{"compound": "Sn3Zr2Se10", "space_group": "No. 12", "method": "DFT (LDA)", "electron effective mass [m_e]": 0.72}
{"compound": "CsIF", "space_group": "No. 139", "method": "r2SCAN+SOC", "electron effective mass [m_e]": 1.11}
{"compound": "Bi2Sr2Ba2S", "space_group": "No. 139", "method": "DFT (PBEsol)", "electron effective mass [m_e]": 0.19}
{"compound": "1T-HfS2", "space_group": "No. 164", "system": "ultrathin sheet, 1 layer", "method": "r2SCAN+D3(BJ)", "electron effective mass [m_e]": 0.45}
{"compound": "IrSbTe", "space_group": "No. 198", "method": "DFT (PBEsol)", "electron effective mass [m_e]": 0.58}
{"compound": "ZnSbI", "space_group": "No. 63", "method": "PBEsol+D3(BJ)", "electron effective mass [m_e]": 0.15}
{"compound": "K3Cs3Te2SSe3", "space_group": "No. 146", "method": "SCAN", "electron effective mass [m_e]": 0.42}
{"compound": "BeAg2SiTe2Se2", "space_group": "C2", "method": "WC", "electron effective mass [m_e]": 0.13}
{"compound": "CoLa2SrBaTe2O12", "space_group": "No. 146", "method": "DFT (r2SCAN)", "electron effective mass [m_e]": 4.59}
{"compound": "B4As3P", "space_group": "P-43m", "method": "DFT (r2SCAN)", "electron effective mass [m_e]": 0.30}
{"compound": "SnGe2SeTe2", "space_group": "No. 8", "method": "DFT (LDA)", "remark": "doubtful: the gap is so narrow that the bands may be inverted", "electron effective mass [m_e]": 0.12}
{"compound": "ReMoTaSe6", "space_group": "No. 8", "method": "rVV10", "remark": "doubtful", "electron effective mass [m_e]": 1.01}
{"compound": "Al2InP2Sb", "space_group": "No. 44", "method": "DFT (r2SCAN)", "electron effective mass [m_e]": 0.18}
{"compound": "Ga2In6As4SbP3", "space_group": "No. 42", "method": "DFT (r2SCAN)", "electron effective mass [m_e]": 0.03}
{"compound": "MnS2O6F2", "space_group": "No. 147", "system": "ultrathin sheet, 2 layers", "method": "HISS", "electron effective mass [m_e]": 0.61}
{"compound": "Sn3S4Se2", "space_group": "No. 146", "system": "ultrathin sheet, 2 layers", "method": "rVV10", "electron effective mass [m_e]": 0.38}
{"compound": "Sn4Ge4TeSSe6", "space_group": "Pm", "method": "DFT (r2SCAN)", "remark": "doubtful: the gap is so narrow that the bands may be inverted", "electron effective mass [m_e]": 0.23}
{"compound": "Mo2RuTe4", "space_group": "P-1", "method": "hybrid DFT (HSE06)", "remark": "doubtful", "electron effective mass [m_e]": 0.83}
{"compound": "BaPbHf2O6", "space_group": "Fm-3m", "method": "MS1", "electron effective mass [m_e]": 0.37}
{"compound": "WYN3", "space_group": "No. 12", "method": "HSE12s", "electron effective mass [m_e]": 0.43}
{"compound": "Zr3Y4O12", "space_group": "No. 148", "method": "DFT (r2SCAN)", "electron effective mass [m_e]": 0.99}
{"compound": "AlGa2P3", "space_group": "No. 21", "method": "DFT (r2SCAN)", "remark": "doubtful", "electron effective mass [m_e]": 0.37}
{"compound": "CoAgK2H6", "space_group": "No. 164", "method": "DFT (r2SCAN)", "electron effective mass [m_e]": 0.78}
{"compound": "GaSe2", "space_group": "No. 2", "system": "ultrathin sheet, 1 layer", "method": "DFT (LDA)", "electron effective mass [m_e]": 0.29}